HISS gives BaZnIn₃ in I4̄m2 a density of states within about 0.2 eV of the Fermi level of 0.269 states/eV per atom, a shear modulus (Hill average) of 21.52 GPa, a Young's modulus (Hill average) of 55.30 GPa, an elastic constant C11 of 70.10 GPa, an elastic constant C12 of 21.64 GPa and an elastic constant C13 of 31.17 GPa.
AM05 predicts that Rb₂PdF₂I₂ in Pmm2 (remark: doubtful) has a mean electronic relative permittivity of 3.409 and a long-wavelength refractive index (mean over directions) of 1.846.
MACE-MPA-0 (machine-learned potential) predicts that Hf4NiAl in I422 has a formation energy of -0.28 eV per atom.
r2SCAN predicts that B₂Sc₃N₅ in R3m has a lowest optical phonon at the zone centre (negative if imaginary) of -218.3 cm⁻¹, a mean electronic relative permittivity of 6.912, a long-wavelength refractive index (mean over directions) of 2.629 and a birefringence (extraordinary less ordinary index) of -0.124.
SevenNet-l3i5 (machine-learned potential) gives SrZnPd₄ in Cmmm a formation energy of -0.54 eV per atom.
LMBJ gives cadmium germanium nitride (CdGeN₂) in I4̄2d (+1.6% isotropic strain within the (001) plane) a calculated smallest direct gap of 1.942 eV.
r2SCAN gives Zn₂CdHgS₃Se in Amm2 (+2.25% isotropic strain within the (100) plane) a volume of 23.8 Å³ per atom.
r2SCAN gives TaNb3CN in Imm2 a volume of 13.9 Å³ per atom.
HSE06 gives CaBi₂O₄ in R3̄m (at the lattice parameters of SrBi₂O₄) a calculated smallest direct gap of 3.623 eV.
PBEsol predicts that Rb2NaIrCl6 in Fm-3m has a hole mass (harmonic mean over directions) of 2.158 m_e, a shear modulus (Hill average) of 12.27 GPa, a Young's modulus (Hill average) of 31.58 GPa, an elastic constant C11 of 49.70 GPa, an elastic constant C12 of 12.23 GPa and an elastic constant C44 of 9.18 GPa.
BEEF-vdW gives Cd₆SSeTe₄ in P3m1 (remark: doubtful: it includes the strain energy of another functional's geometry) a formation energy of -0.48 eV per atom.
LDA gives ZnGa2SnN4 in I-42m a volume of 12.2 Å³ per atom.
PET-OMAD-S (machine-learned potential) gives RbCsPdC2 in P3m1 a shear modulus (Hill average) of 14.50 GPa, a Young's modulus (Hill average) of 37.86 GPa, an elastic constant C11 of 32.44 GPa, an elastic constant C12 of 16.74 GPa, an elastic constant C13 of 12.05 GPa and an elastic constant C33 of 222.0 GPa.
r2SCAN predicts that KRbZnSe₂ in Ima2 has an electron effective mass of 0.26 electron masses.
mBEEF predicts that Cs2KInI4 in P2/m (remark: doubtful) has a hole mass (harmonic mean over directions) of 1.551 m_e.
r²SCAN-L gives ScTaN₂O in Ima2 a volume of 11.7 Å³ per atom.